Formula; Symmetry; System; Functional; Result
cubic NbRhCo4; F-43m, cubic; -; DFT (LDA); "density of states within about 0.2 eV of the Fermi energy 1.683 states/eV per atom; spin polarization near the Fermi level -61.36 %; maximum local spin moment 1.335 Bohr magnetons"
La2Ag2O5; C2/m; -; DFT (LDA); density of states within about 0.2 eV of the Fermi energy 0.282 states/eV per atom
tetragonal TiRhCu2; I4/mmm, tetragonal; -; DFT (LDA); "density of states within about 0.2 eV of the Fermi energy 0.395 states/eV per atom; mean Fermi velocity ⟨vF⟩ 4.102 10⁵ m/s"
rhombohedral Hf2Cr3Mn; R-3m, rhombohedral; ε = +3.6% along [11-20], all other strain components zero; DFT-HSE06; "density of states within about 0.2 eV of the Fermi energy 0.417 states/eV per atom; ΔE vs. the undeformed cell 16.43 meV atom⁻¹; σ (uniaxial, tension positive) 10.10 GPa"